formula & symmetry & method & formation energy per atom [eV/atom] \\
\hline
GeSi$_5$Sn$_2$ & Pm, No. 6 & DFT-PBEsol & 0.13 \\
Al$_2$Cu$_2$S$_2$SeTe & P1, No. 1 & DFT-PBEsol & -0.62 \\